{"compound": "tetragonal Hf₂PtV", "space_group": "P4/mmm, tetragonal", "method": "MACE-MPA-0 (machine-learned potential)", "volume [Å³/atom]": 18.1}